Simulation summary

At the r2SCAN level, PtRhFeNb (No. 47) shows a bare conduction-electron plasma energy E$_{p}$ of 4.42 eV, an unscreened plasma energy (minimum over polarisation directions) of 4.30 eV, a lowest-energy plasmon of 12.57 eV, an opaque-surface solar absorptance α$_{sol}$ of 39 %, a visible light transmittance of a 10 nm film of 9 % and a hyperbolic bandwidth of 0.00 eV.
At the r2SCAN level, CuErSb$_{2}$ (No. 129) shows a bare conduction-electron plasma energy E$_{p}$ of 5.09 eV, an unscreened plasma energy (minimum over polarisation directions) of 2.40 eV, a lowest-energy plasmon of 15.49 eV, an opaque-surface solar absorptance α$_{sol}$ of 45 %, a visible light transmittance of a 10 nm film of 26 % and a hyperbolic bandwidth of 0.00 eV.
At the r2SCAN level, ErTc2 (P63/mmc) shows a mean Bader atomic volume of erbium of 14.9 Å^3 and a mean Bader atomic volume of technetium of 19.5 Å^3.
According to r2SCAN, Ni$_{12}$MoGe$_{3}$ (No. 123) has a cell volume per atom of 11.2 Å³ per atom.